First-principles data

Calculations on monoclinic KTlAg6Se4 [Cm] with HSE03 (remark: doubtful: it includes the strain energy of another functional's geometry) yield an energy of mixing ΔE_mix (reference states: KAg3Se2 and TlAg3Se2, both in space group C2/m) of -1.226 meV per atom.